Crystal	Method	Remark	Calculated band-gap energy of the gate insulator [eV]
amorphous Si0.5Ti0.5O1.71N0.19/4H-SiC interface	dielectric-dependent PBE0	a learned potential made the glass	5.58
amorphous Zr0.8Ga0.2O1.63N0.18/4H-SiC interface	dielectric-dependent PBE0	a learned potential made the glass	4.85
amorphous Hf0.9Be0.1O1.9/GaN interface	dielectric-dependent PBE0	a learned potential made the glass	6.09
amorphous Mg0.7Al0.3O0.84N0.21/4H-SiC interface	dielectric-dependent PBE0	a learned potential made the glass	4.59
amorphous Al0.6Si0.4O1.03N0.44/GaN interface	dielectric-dependent PBE0	a learned potential made the glass	6.30
amorphous Y0.6Ge0.4O1.7/4H-SiC interface	dielectric-dependent PBE0	a learned potential made the glass	5.76
amorphous TiO2 on 4H-SiC	dielectric-dependent PBE0	a learned potential made the glass	4.66
amorphous Zr0.6Be0.4O1.6/4H-SiC interface	dielectric-dependent PBE0	a learned potential made the glass	6.02